Calculations on the release of one mole of MoCl5 gas from 1/2 mol of crystalline Mo2Cl10 (molecular crystal, space group P21/c, 4 formula units per primitive cell) with r²SCAN-D4//rev-vdW-DF2 (remark: the same calculation in rev-vdW-DF2 missed its lab check on differences between like compounds; the crystal's electronic state is unsure) yield a magnitude of the static lattice energy (vibrations neglected) of 81.7 kJ mol⁻¹ and a heat of sublimation at 298 K of 77.0 kJ mol⁻¹.

Calculations on an Os_Hf center in monoclinic hafnium(IV) oxide (charge -1, spin 1/2, about C1 symmetry, nucleus: Hf with 7 O at 2.03 to 2.26 Å, 3.33 Å from the atom with the most spin) with DD-PBE0 on HSE06 geometries yield a spin-up minus spin-down electron count in the atom's Voronoi cell of 0.001 electrons.

With vdW-DF2, we obtain for enol acetylacetone adsorbed on clean Ru(10-10) (coverage 1.09 per nm², intact) (remark: the same calculation in r2SCAN+rVV10 missed its lab check) an E_slab+ads − E_slab − E_ads,free of -0.82 eV.

With PBEsol on HSE06 geometries, we obtain for an O vacancy with added F (charge +1; at the SiO2/HfO2 interface nearest the channel's upper face; nearest its centre are F at 0.0 Å, Si at 1.7 Å and O at 2.5 Å) in a stack of Si(001) channel with La-doped HfO2/SiO2 as gate dielectric (remark: atoms' shifts narrowly missed their lab check; one small model of the interface) a defect-induced ΔEB(O 1s) (initial state, averaged over 2 atoms 3.0 Å from the defect center) of 0.16 eV, a change in O 1s binding energy on introducing the defect (initial-state model, single atom, lower in value of 2 kinds of site 3.5 Å from the defect centre) of 0.19 eV, a defect-induced chemical shift of the oxygen 1s binding energy (initial state, one atom, higher-valued of 2 environments at 3.5 Å from the defect centre) of 0.27 eV, a defect-induced initial-state Si 2p core-level shift for one atom 3.5 Å from the defect center of 0.24 eV, a defect-induced initial-state Si 2p core-level shift for one atom 3.7 Å from the defect center of 0.21 eV and a defect-induced ΔEB(O 1s) (initial state, averaged over 2 atoms 3.7 Å from the defect center, lower of 2 distinct values there) of 0.23 eV.

Calculations on interstitial Pt in α-Ga2O3 in R-3c with DFT-r2SCAN yield a Q_Bader(Pt), q = +3 of 1.11 e, a Q_Bader(Pt), q = +2 of 0.77 e and a Q_Bader(Pt), q = 0 of -0.02 e.

Calculations on the fourth transition state in the aqueous cleavage of the Si-N bond of Si(NHSiH3)(NH2)2-NH2 (a cluster model of silicon nitride) by HF with HCl (3 further explicit waters, etchant at 1 mol/L, its parts already together, associative path; at this point: Si-F forms) with ωB97M-V/SMD//B3LYP-D4 yield a Wiberg bond index of the Si–N bond to the leaving group of 0.52, an intrinsic atomic orbital partial charge on the central silicon atom of 1.77 e, a q_IAO(leaving N) of -0.77 e and a Wiberg bond order of the Si–F bond being formed of 0.07.

Calculations on lead-doped Si3Ge (P-4m2) with [Pb_Si] = 1.5×10²¹ cm⁻³ (4.17% of that sublattice) (ordered alloy, periodic array of neutral dopants, site beside 2 Si and 2 Ge, at the undoped r2SCAN lattice, site symmetry mm2, no spin-orbit coupling) with LAK on r²SCAN geometries (remark: not checked against measurements; another form is close in energy, and other methods may prefer it) yield an undoped-host energy of the Γ–Z conduction valley 0.33 of the way from Γ toward Z, measured from the CBM of 0.156 eV and a doping-induced change in the energy of the electron valley at 0.33 along the Γ→Z line above the conduction band edge of -0.020 eV.

With HSE06 (partly with r²SCAN force constants) + T-matrix and Boltzmann transport, we obtain for a Ti_i center in cubic boron nitride (neutral, 1e20 defects/cm³) (remark: the same calculation in r2SCAN missed its lab check; from a small supercell, whose images affect the defect strongly) a κL at 200 K of 526 W m⁻¹ K⁻¹, a κL at 400 K of 239 W m⁻¹ K⁻¹ and a κL at 600 K of 202 W m⁻¹ K⁻¹.

Calculations on one triplet O2 molecule in glassy HfAl2O5 (at one cell's bottleneck, in a ring of 4 Al, 1 Hf and 5 O atoms, centred 1.74 Å from the nearest atom of the undisturbed glass, closest contact O to O 2.27 Å) with r²SCAN on r²SCAN+rVV10 geometries (remark: not checked against measurements; a learned potential made the glass; the search can miss sites where the gas takes an electron or reacts; for the intact gas, which may also react with the glass) yield an overall permeation barrier along the optimal minimum-energy path (MEP) through the glass, referenced to the isolated gas species of 3.45 eV and a diffusion barrier (highest point on the lowest-barrier path through the glass, relative to the lowest-energy site) of 1.74 eV.

Calculations on a C atom (in CH3Al; bonded to 3 H and Al) of reacted AlMe3 (split into CH3Al (on N) and 2 × CH3 (on Si)) on β-Si3N4 (10-10) surface without adsorbates (coverage 0.76 per nm²) with HSE06 ΔSCF on r²SCAN+rVV10 geometries (remark: not checked against measurements; other products may be lower) yield a C 1s core-level shift (CLS) referenced to C coordinated by 3 H and Al in the free AlMe3 molecule of 0.35 eV.

Calculations on the etch step (*Ge)(*GeF)GeF2 + HF(g) → (*Ge)GeF3 + *GeHF (HF breaking the Ge-Ge chain bond; once the site has reacted with 1 F2) on F-terminated Ge(110) (one F per surface Ge atom) (1.36 nm² cell) with transition-state theory on RPBE//r²SCAN+rVV10 (remark: r2SCAN+rVV10 missed its lab check on barriers) yield a log10 reaction rate (s⁻¹ per free site, from gas, 1 Torr, 25 °C) of -19.8, a log10 reaction rate (s⁻¹ per free site, from gas, 1 Torr, 250 °C) of -9.9 and a log10 reaction rate (s⁻¹ per free site, from gas, 1 Torr, 600 °C) of -4.5.

Calculations on Al/V co-doped tetragonal Hf0.5Zr0.5O2 (P42/nmc) with 9.38% Al and 9.38% V on the cation sites (stress-free, one quasi-random Hf13Zr13Al3V3O64 cell) with DFT-r2SCAN (remark: not checked against measurements; the tetragonal cell is distorted, and is tetragonal only on average) yield a mean electronic dielectric constant of 4.92.

Calculations on the gas-phase ligand exchange RhCl(CO)2 + SiF4 → RhF(CO)2 + SiClF3 with CCSD(T)//ωB97X-D3(BJ) (remark: not checked against measurements; its basis overbinds saddles with such heavy atoms, so the barrier is probably too low) yield an enthalpy of the singlet transition state for step 1 of 2 relative to the separated reactants at 298 K of 2.3 kJ mol⁻¹.

Calculations on a regular Si atom (as a self-trapping site) near the interface of SiO2 on Si(001) (model 3) (3.4 Å into the amorphous SiO2 from interface 2, at a site bonded to 4 O, Fermi level at the VBM of Si) with DFT-HSE06 (remark: one site in one model; not checked against measurements) yield a formation energy referenced to the neutral as-built site, charge state 0 of 0.00 eV.

Calculations on gaseous Si(OMe)3(OCH2CF3) (name: trimethoxy(2,2,2-trifluoroethoxy)silane) with G0W0@ωB97X-D3(BJ)//ωB97X-D3(BJ) yield a binding energy of occupied level 7 counted down from the HOMO, degenerate levels counted once of 12.7 eV, a binding energy of occupied level 8 counted down from the HOMO, degenerate levels counted once of 14.6 eV, a binding energy of occupied level 9 counted down from the HOMO, degenerate levels counted once of 15.1 eV, a binding energy of occupied level 10 counted down from the HOMO, degenerate levels counted once of 15.3 eV, a binding energy of occupied level 11 counted down from the HOMO, degenerate levels counted once of 15.4 eV and a binding energy of occupied level 12 counted down from the HOMO, degenerate levels counted once of 15.7 eV.

Calculations on a surface Co atom (bonded to 9 Co, and to Ru of the adsorbate; 0.1 Å above the adsorbate-free surface's top heavy atom; one of 2 alike) beside intact adsorbed (benzene)(1,3-cyclohexadiene)ruthenium on bare Co(0001) (coverage 1.19 per nm²) with RPBE ΔSCF on r²SCAN+rVV10 geometries (remark: its lab check passed, but had no case like this; partly dissociated, with a bond stretched by over 18%; about the mean of a spin-split line) yield an EB(Co 2p3/2) − EB(substrate Co 2p3/2) of -0.14 eV.

Calculations on AlH2(N(CH3)2) adsorbed on Al-terminated D023-ZrAl3(110) with r²SCAN+rVV10//rev-vdW-DF2 (remark: the same calculation in rev-vdW-DF2 missed its lab check) yield a chemisorption or physisorption energy (negative if bound) of -2.76 eV and a formation energy referenced to solid Al and gas-phase CH4, NH3 and H2 of -0.02 eV.

Calculations on Si on C's site near the interface of SiO2 on 4H-SiC(11-20) (3.8 Å into the 4H-SiC from interface 1, at a site bonded to 4 Si) with HISS (remark: one site in one model; shallow levels aren't counted) yield an equilibrium defect charge at EF − EV = 0, referenced to the 4H-SiC valence band of 1 e and a defect charge state with the Fermi level at the conduction band edge of 4H-SiC of 0.00 e.

Calculations on an O atom (bonded to 1 Hf at 2.07 Å and 3 Ti at 2.09 to 2.34 Å; 2.9 Å from the defect's centre; 1.3 Å outside the electrode's outer plane that the polarization points towards) at Cl on N's site (0.9 Å into the electrode from the electrode's outer plane that the polarization points towards) in a stack of orthorhombic Hf0.5Zr0.5O2 thin film between (111)-oriented TiN electrodes, with 5.6 additional oxygen atoms per square nanometer with LAK ΔSCF on r²SCAN geometries (remark: atoms' shifts narrowly missed their lab check; one small model of the interface; the oxide has a head-to-head domain wall; the oxide's binding energies are probably too high) yield an O 1s CEBE (zero at EF, scale calibrated to one measured line) of 531.39 eV.

Calculations on the etch step CH3F(g) → CH (on 2 Al and 2 Ru) + F (on 1 Al) + 2 H (each on 1 Al and 2 Ru) (CH3F breaking its C-F bond) on RuAl (110) surface, no adsorbates (1.00 nm² cell) with r²SCAN+rVV10 (remark: not checked against measurements; other bonds change too; r2SCAN+rVV10's magnetism here may be an artefact; the saddle may be that of another motion) yield an intrinsic activation energy (relative to the adsorbed reactant) of 0.56 eV, a transition-state energy relative to the separated reactants of 0.17 eV, a reverse activation energy of 3.22 eV and an overall energy barrier (largest energy rise from any state to any later state) of 0.56 eV.

Calculations on a Ga atom (bonded to 4 O; 3.91 Å from the defect) at interstitial H (charge -1; as H on metal; nearest metals Zn at 1.6 Å, Zn at 1.8 Å, Ga at 3.1 Å, Ga at 3.1 Å and Zn at 3.3 Å) in amorphous Ga-Zn oxide (Ga:Zn = 1:1) with DFT-r2SCAN (remark: not checked against measurements; a learned potential made the glass; usually not the lowest form at this charge; without the cell's charged background, about 0.2 eV higher per unit of positive charge; with the core hole its sign may differ) yield an initial-state Ga 1s core-level shift (CLS) from the mean Ga binding energy in the defect-free film of 0.27 eV and an initial-state Ga 1s core-level binding energy shift relative to the same atom in the defect-free structure of 0.05 eV.

With r²SCAN+rVV10, we obtain for the band of the rock of CH3 bonded to Si (mixed with the rock of CH3 bonded to Mo and Si; the higher in wavenumber of 2 such; one mode per cell) at the reacting site before the step Cl* + SiMe3* → SiMe3Cl (earlier: SiMe3Cl dissociates at its bond to Cl) on bare (110)-oriented Mo (1.1 nm² cell) (remark: such values missed their lab check in r2SCAN+rVV10) a harmonic normal-mode frequency of 817 cm-1 and a harmonic frequency ω of the deuterated analog (D for H) of 657 cm-1.

Calculations on interstitial Ta in Mg3CdTe4 in P-43m (an ordered alloy, with the pure elements as reservoirs) with rev-vdW-DF2 with HSE06 band edges (remark: a lower state may be missing; not checked against measurements) yield a formation energy with the Fermi level at midgap of 4.04 eV and a stable charge state q at midgap EF of 2 e.

Calculations on a Te_P center in zinc-blende aluminum monophosphide in F-43m (with the pure elements as reservoirs) with r²SCAN with HSE06 band edges (remark: not checked against measurements) yield a formation energy with the Fermi level at midgap of 0.60 eV and a stable charge state q at midgap EF of 1 e.